Calculated properties

| Crystal | Symmetry | Method | Remark | Result | experimental value |
|---|---|---|---|---|---|
| PaCa₃Na₂Se₆ | C2/m | HSE06 hybrid DFT | - | theoretical direct gap Eg^dir 2.30 eV | - |
| CoBi₃O₇ | Ama2 | HSE06 hybrid DFT | - | theoretical direct gap Eg^dir 1.36 eV; theoretical energy gap including spin-orbit interaction 1.37 eV; theoretical minimum direct band gap with spin-orbit coupling 1.37 eV | - |
| PuY₂CaN₄ | P2/m | HSE06 hybrid DFT | - | theoretical direct gap Eg^dir 0.57 eV | - |
| TbEuLiS₃ | C2/m | HSE06 hybrid DFT | 4f levels left out | theoretical direct gap Eg^dir 0.85 eV | - |
| ordered Hg₀.₇₅Zn₀.₂₅S | P4̄3m | HSE06 hybrid DFT | - | theoretical direct gap Eg^dir 1.04 eV; theoretical energy gap including spin-orbit interaction 1.04 eV; theoretical minimum direct band gap with spin-orbit coupling 1.04 eV | - |
| Mn₂CsBr₆ | C2/m | HSE06 hybrid DFT | - | theoretical direct gap Eg^dir 0.58 eV | - |
| Cu₂YLaO₂Se₂ | P4mm | HSE06 hybrid DFT | - | theoretical direct gap Eg^dir 2.36 eV; theoretical energy gap including spin-orbit interaction 2.30 eV | - |
| C₈H₈OS₂ | P2₁ | HSE06 hybrid DFT | - | theoretical direct gap Eg^dir 4.82 eV; theoretical energy gap including spin-orbit interaction 4.50 eV | - |
| GaBa₁₁Sb₉ | Iba2 | r2SCAN+rVV10 | - | theoretical direct gap Eg^dir 1.09 eV; theoretical energy gap including spin-orbit interaction 0.87 eV | - |
| Ag₂Rb₃CsSb₂ | Pm | HSE06 hybrid DFT | - | theoretical direct gap Eg^dir 1.70 eV; theoretical energy gap including spin-orbit interaction 1.68 eV; theoretical minimum direct band gap with spin-orbit coupling 1.68 eV | - |
| Ta₃HfLaO₁₁ | C2 | r2SCAN meta-GGA | - | theoretical direct gap Eg^dir 4.02 eV; theoretical energy gap including spin-orbit interaction 3.77 eV | - |
| Sc₂TeS₂ | Immm | HSE06 hybrid DFT | - | theoretical direct gap Eg^dir 2.07 eV; theoretical energy gap including spin-orbit interaction 1.43 eV; theoretical minimum direct band gap with spin-orbit coupling 2.04 eV | - |
| LaAuTe2 | P-421m | HSE06 hybrid DFT | - | theoretical direct gap Eg^dir 1.00 eV; theoretical energy gap including spin-orbit interaction 0.76 eV; theoretical minimum direct band gap with spin-orbit coupling 0.76 eV | - |
| ScNiTeO₆ | P4₂nm | HSE06 hybrid DFT | - | theoretical direct gap Eg^dir 1.88 eV; theoretical energy gap including spin-orbit interaction 1.86 eV | - |
| VNiTe | P3̄m1 | HSE06 hybrid DFT | - | theoretical direct gap Eg^dir 0.29 eV | - |
| C₁₇H₁₅N₃S₂ | P1̄ | HSE06 hybrid DFT | - | theoretical direct gap Eg^dir 3.77 eV; theoretical energy gap including spin-orbit interaction 3.77 eV | - |
| Ca₂NF (calcium nitride fluoride) | I4₁/amd | HSE06 hybrid DFT | - | theoretical direct gap Eg^dir 3.19 eV; theoretical energy gap including spin-orbit interaction 2.82 eV | - |
| PaCe₂Cs₂S₆ | C2/m | r2SCAN+rVV10 | - | theoretical direct gap Eg^dir 0.59 eV; theoretical energy gap including spin-orbit interaction 0.42 eV | - |
| Ga2Te3 | Imm2 | GW (G₀W₀@r2SCAN) | - | theoretical direct gap Eg^dir 1.42 eV; quasiparticle renormalization factor Z at the VBM 0.76; QP weight at the CBM 0.78; theoretical energy gap including spin-orbit interaction 1.20 eV; theoretical minimum direct band gap with spin-orbit coupling 1.33 eV | Ga2Te3 (defect zincblende, F-43m): band gap 1.35 eV |
| Ba₃F₈ | Cm | HSE06 hybrid DFT | - | theoretical direct gap Eg^dir 3.24 eV | - |
| CsBiCdBr6 | P312 | HSE06 hybrid DFT | - | theoretical direct gap Eg^dir 4.42 eV; theoretical energy gap including spin-orbit interaction 3.24 eV; theoretical minimum direct band gap with spin-orbit coupling 3.26 eV | - |
| BaCa(HPO4)2 | P21/c | r2SCAN meta-GGA | - | theoretical direct gap Eg^dir 6.21 eV | - |
| Rb3AsCl7 | P4/mbm | r2SCAN+rVV10 | - | theoretical direct gap Eg^dir 0.34 eV | - |
| TlRbB₂Br₈ | R3̄ | HSE06 hybrid DFT | - | theoretical direct gap Eg^dir 5.59 eV; theoretical energy gap including spin-orbit interaction 4.90 eV; theoretical minimum direct band gap with spin-orbit coupling 4.97 eV | - |
| rock salt barium selenide | Fm3̄m | r2SCAN+rVV10 | - | theoretical direct gap Eg^dir 2.51 eV | smallest direct gap 3.66 eV (NaCl structure, 2 K, at X) |
| Rb2Y2NpSe6 | C2/m | HSE06 hybrid DFT | - | theoretical direct gap Eg^dir 2.56 eV | - |
| PbCdK₂ | Cmcm | HSE06 hybrid DFT | - | theoretical direct gap Eg^dir 0.43 eV; theoretical energy gap including spin-orbit interaction 0.36 eV; theoretical minimum direct band gap with spin-orbit coupling 0.59 eV | - |
| GaDyTl₂I₆ | R3 | HSE06 hybrid DFT | 4f levels left out | theoretical direct gap Eg^dir 3.31 eV; theoretical energy gap including spin-orbit interaction 3.07 eV; theoretical minimum direct band gap with spin-orbit coupling 3.14 eV | - |
| C₆H₆ClN₅ | P2₁ | HSE06 hybrid DFT | - | theoretical direct gap Eg^dir 3.94 eV; theoretical energy gap including spin-orbit interaction 3.92 eV | - |
| FeRuO4 | I41md | HSE06 hybrid DFT | - | theoretical direct gap Eg^dir 1.53 eV | - |
| CsSnI3 | Pnma | HSE06 hybrid DFT | - | theoretical direct gap Eg^dir 1.06 eV; theoretical energy gap including spin-orbit interaction 0.72 eV; theoretical minimum direct band gap with spin-orbit coupling 0.72 eV | - |
| AgGaS2 | Pmn21 | HSE06 hybrid DFT | - | theoretical direct gap Eg^dir 0.84 eV; theoretical energy gap including spin-orbit interaction 0.73 eV; theoretical minimum direct band gap with spin-orbit coupling 0.84 eV | AgGaS2 (I-42d): band gap 2.7 eV (300 K, thermal gap) |